At the r²SCAN+rVV10 level, polar orthorhombic HfO$_2$ (space group 29) with cation-site Lu at 6.25% and compensating O vacancies on 1.56% of the O sublattice (film orientation (111), -2% biaxial strain, Hf$_{30}$Lu$_2$O$_{63}$ simulation cell, one quasi-random structure) shows an average effective coordination number of Lu of 6.3, an average bond distance of Lu to its bonded neighbors of 2.199 Å, an average effective coordination number of Hf of 6.7, an average bond distance of Hf to its bonded neighbors of 2.115 Å, an average effective coordination number of O of 3.4 and an average bond distance of O to its bonded neighbors of 2.118 Å.